{"formula": "diffusion of the Si self-interstitial along the (112)[1-10] symmetric tilt grain boundary in C11b MoSi2", "xc": "r²SCAN", "remark": "not checked against measurements", "segregation energy from the same defect in bulk MoSi2 (negative if bound) [eV]": -3.84}